We ran PBEsol on a two-dimensional crystal of Bi4Sb2Te9 (+0.5% biaxial strain in its plane) and found that its ionization potential is 5.19 eV.
We ran HSE06 on a two-dimensional crystal of SnO2 (stannic oxide) (+2% uniaxial strain in its plane, at right angles to a shortest lattice vector, other dimensions held) and found that its ionization potential is 9.52 eV.
We ran HSE06 on a sheet of Ge2In2S5 and found that its ionization potential is 6.18 eV.
We ran PBEsol on a two-dimensional crystal of BN (boron nitride) and found that its ionization potential is 5.89 eV.
When a two-dimensional crystal of ordered W0.5Mo0.5Se2 is calculated with PBEsol, the ionization potential is 5.25 eV.
We ran PBEsol on a two-dimensional crystal of TiZrHfSe6 (+1.2% biaxial strain in its plane) and found that its ionization potential is 5.48 eV.
We ran HSE06 on a two-dimensional crystal of GeBiSbTe4 (remark: doubtful) and found that its ionization potential is 5.43 eV.
When a two-dimensional crystal of BiMnSbS4 is calculated with LAK (remark: doubtful), the ionization potential is 5.49 eV.
We ran PBEsol on a two-dimensional crystal of ordered W0.5Mo0.5S2 (-1% uniaxial strain in its plane, at right angles to a shortest lattice vector) and found that its ionization potential is 5.84 eV.
We ran HSE06 on a two-dimensional crystal of WSTe (remark: doubtful) and found that its ionization potential is 4.65 eV.
When a two-dimensional crystal of Mg2CaI6 is calculated with PW91, the ionization potential is 6.46 eV.
We ran LDA on a sheet of SnSSe (+1.5% uniaxial strain in its plane, at right angles to a shortest lattice vector) and found that its ionization potential is 6.34 eV.
When a two-dimensional crystal of WSSe (+1.6% biaxial strain in its plane) is calculated with LDA (remark: doubtful), the ionization potential is 6.04 eV.
When a sheet of ZrTiSeS3O2 is calculated with r2SCAN (remark: doubtful), the ionization potential is 5.51 eV.
When a two-dimensional crystal of Sb2Se3 (antimony triselenide) (+4% biaxial strain in its plane) is calculated with PBEsol, the ionization potential is 5.28 eV.
We ran optB88-vdW on a two-dimensional crystal of GeSb2S4 (+1% biaxial strain in its plane) (remark: doubtful) and found that its ionization potential is 5.26 eV.
When a two-dimensional crystal of Sb2SeTe2 is calculated with PBE (remark: doubtful), the ionization potential is 5.44 eV.
When a two-dimensional crystal of ZrSe2 (zirconium diselenide) is calculated with LDA, the ionization potential is 5.66 eV.
We ran PBE on a two-dimensional crystal of GeS2 (germanium(IV) sulfide) and found that its ionization potential is 5.68 eV.
We ran PBEsol on a two-dimensional crystal of GeBi2Te4 (-1.6% biaxial strain in its plane) (remark: doubtful) and found that its ionization potential is 5.06 eV.
We ran HSE06 on a two-dimensional crystal of Sn2TiS3Se3 (-0.5% uniaxial strain along a shortest lattice vector) (remark: doubtful) and found that its ionization potential is 6.58 eV.
We ran LDA on a two-dimensional crystal of AlAuSe2 (+3% biaxial strain in its plane) (remark: doubtful) and found that its ionization potential is 5.55 eV.
We ran PBE0@PBE on a two-dimensional crystal of Sb2Ge3O9 (+0.5% uniaxial strain in its plane, at right angles to a shortest lattice vector) and found that its ionization potential is 7.75 eV.
When a two-dimensional crystal of MoS2 (molybdenum disulphide) is calculated with HSE06@PBE, the ionization potential is 6.04 eV.